[HSE06] Pb3O4 [P42/mbc]: computed smallest valence-to-conduction band separation at the same k-point = 2.16 eV
[HSE06+D3] Cd4TeSe3 [P-43m]: computed smallest valence-to-conduction band separation at the same k-point = 1.46 eV, computed Eg (with SOC) = 1.27 eV, crystallographic density Dx = 5.81 g/cm3, E_hull (compound itself excluded from the hull) = 12 meV atom⁻¹
[HSE06] ScNbN₂ [P6₃/mmc]: computed smallest valence-to-conduction band separation at the same k-point = 0.43 eV, computed Eg (with SOC) = 0.37 eV
[HSE06] BiMoO₄Cl [Pca2₁]: computed smallest valence-to-conduction band separation at the same k-point = 3.30 eV, computed Eg (with SOC) = 3.21 eV